Computed values

At the r2SCAN level, aluminum dissolved at low concentration in ScTiN2 (space group R-3m, No. 166) shows an E_sol(Al) of -1.21 eV, an E_sol(Al) at the solubility limit of 1.02 eV and a misfit volume of Al of -1.8 Å^3.
According to r2SCAN, aluminum dissolved at low concentration in C49 HfSi2 has an E_sol(Al) of -0.15 eV, an E_sol(Al) at the solubility limit of -0.15 eV and a misfit volume of Al of 2.2 Å^3.
At the r2SCAN level, aluminum dissolved at low concentration in Co3NiSi8 (space group Pm-3m, No. 221) shows an E_sol(Al) of -0.23 eV, an E_sol(Al) at the solubility limit of 0.21 eV and a misfit volume of Al of 3.1 Å^3.
At the r2SCAN level, a dilute Al solute in Ti2GeSi3 (space group Pmmn) shows an E_sol(Al) of -0.22 eV, an E_sol(Al) at the solubility limit of -0.03 eV and a misfit volume of Al of 1.8 Å^3.
According to r2SCAN, aluminum dissolved at low concentration in CoGe2 (space group Cmce, No. 64) has an E_sol(Al) of -0.75 eV, an E_sol(Al) at the solubility limit of 0.12 eV and a misfit volume of Al of -1.0 Å^3.
According to r2SCAN, a dilute Al solute in B20 CoSi (space group P213) has an E_sol(Al) of -0.91 eV, an E_sol(Al) at the solubility limit of 0.20 eV and a misfit volume of Al of 2.3 Å^3.
According to r2SCAN, aluminum dissolved at low concentration in CoNi7Si8 (space group P-1, No. 2) has an E_sol(Al) of -0.41 eV, an E_sol(Al) at the solubility limit of 0.34 eV and a misfit volume of Al of 1.6 Å^3.
According to r2SCAN, a dilute Al solute in Zr3GaC2 (space group P63/mmc) has an E_sol(Al) of -0.43 eV, an E_sol(Al) at the solubility limit of 0.18 eV and a misfit volume of Al of 1.3 Å^3.
According to r2SCAN, aluminum dissolved at low concentration in hexagonal C40 TiSi2 has an E_sol(Al) of 0.53 eV, an E_sol(Al) at the solubility limit of 0.86 eV and a misfit volume of Al of 3.8 Å^3.
According to r2SCAN, a dilute Al solute in MgSi23 (space group Pm-3n) has an E_sol(Al) of 0.26 eV, an E_sol(Al) at the solubility limit of 0.26 eV and a misfit volume of Al of 7.8 Å^3.
According to r2SCAN, aluminum dissolved at low concentration in NbGe (space group P2_13, No. 198) has an E_sol(Al) of 0.26 eV, an E_sol(Al) at the solubility limit of 0.62 eV and a misfit volume of Al of -1.0 Å^3.